First-principles data

According to DFT-HSE06, interstitial Pd in GeAsSe (Pnna) has a distance from the Pd atom to its nearest neighbour, As (charge +2) of 2.39 Å, a distance from the Pd atom to its nearest neighbour, As (charge +1) of 2.40 Å and a distance from the Pd atom to its nearest neighbour, As (charge 0) of 2.40 Å.